DFT results

According to r2SCAN meta-GGA, lanthanum zirconate (La2Zr2O7) in Fd-3m, cubic has a calculated band-gap energy of 4.45 eV. At the HSE06 hybrid DFT level, InAl2P3 in P3m1 shows a calculated band-gap energy of 2.02 eV. At the PBE+U level, GeC2O6 in C222, orthorhombic shows a calculated band-gap energy of 4.23 eV. According to r2SCAN meta-GGA, PbSi5N8 in Pm, monoclinic has a calculated band-gap energy of 2.01 eV.